DFT results

ordered Hf<sub>0.5</sub>Zr<sub>0.5</sub>O<sub>2</sub> in P2<sub>1</sub>/m, no. 11, (010) face, 3.6 Å thick / DFT (PBE) / ionization energy: 6.2 eV
Hf2CN in Pmmn, (010) surface, 9.2 Å film / DFT (PBE) / ⟨d<sub>NN</sub>⟩: 2.208 Å / slab thickness d between the centres of the outermost atoms: 6.957 Å / shortest interatomic distance: 2.107 Å
In5GaAs2P4 in P1 / DFT (PBEsol) / effective mass of electrons: 0.03 m_0
ordered Mg<sub>0.2</sub>Zn<sub>0.8</sub>S in I-4, no. 82 / DFT (PBEsol) / calculated band gap: 2.3 eV
β-GaS in P63/mmc, sheet, 2 layers / HSE06@PBE / electron affinity: 3.6 eV
wurtzite ZnSe in P63mc, (10-10) surface, 14.0 Å film / DFT (PBEsol) (remark: doubtful: it includes the strain energy of another functional's geometry) / surface energy σ: 0.4 J/m^2 [expt.: ZnSe (F-43m): surface energy = 0.6 J/m² ((110) face, fracture energy, fracture experiments)]
AlCoFeV in F-43m, no. 216, (110) face, 4.0 Å thick / SevenNet-l3i5 (machine-learned potential) / surface energy σ: 2.2 J/m^2
Zn<sub>5</sub>MgS<sub>3</sub>Te<sub>3</sub> in P31m, no. 157 / vdW-DF-C09 / effective mass of electrons: 0.13 m_0
CoCu in P-6m2, (11-20) surface, 4.9 Å film / DFT (PBE) / net magnetization: 0.9 μB per atom
WGeSi in I4mm, (100) surface, 8.1 Å film / DFT (PBEsol) / vacuum work function: 4.9 eV
ordered TiSi<sub>0.5</sub>Ge<sub>0.5</sub> in P-6m2, no. 187 / r2SCAN meta-GGA / average v<sub>F</sub>: 3.817 10⁵ m/s
ordered Ga<sub>0.5</sub>Al<sub>0.5</sub>Sb in R3m, no. 160, (11-20) face, 8.8 Å thick / PBE0@PBE / calculated lowest direct bandgap: 2.171 eV